According to rev-vdW-DF2, the conversion of adsorbed (CH₃)₃CNH₂ to adsorbed CH₃C(CH₂)(CH₃)NH₂ plus adsorbed hydrogen on Ru(0001) covered beforehand by 0.6 p-cymene per nm² (1.59 nm² cell, cymene: p-cymene) (remark: this method missed its lab check on clean surfaces' barriers) has an activation energy (Ea) relative to the adsorbed reactant state of 0.67 eV. According to RPBE//rev-vdW-DF2, the reaction MoH2(EtCp)2* → MoH2(cyclo[C(CHCH3)CHCHCHCH])(EtCp)* + H* on Mo(110) precovered with 9.1 H per nm² (1.75 nm² cell) (remark: an adsorbate's ring lies on the surface, and has nearly left its metal) has an activation energy (Ea) relative to the adsorbed reactant state of 0.92 eV.